Simulation summary

## B1 In3 P2 Sb2 (space group Pm, no. 6)
SevenNet-l3i5 (machine-learned potential) results
formation energy per atom: 0.0 eV per atom

## B1 Ga2 Hf6 (space group P4/mmm, no. 123)
MS2 results
remark: doubtful: it includes the strain energy of another functional's geometry
formation energy per atom: -0.3 eV per atom